Computed values

Task: estimate the HISS+SOC result for Al5PAsSb3 [Imm2] (at 1 GPa).
Answer: average volume per atom 25.4 A^3/atom

Task: estimate the rev-vdW-DF2 result for NiAl$_{4}$ [R$\bar{3}$m, No. 166].
Answer: average volume per atom 14.8 A^3/atom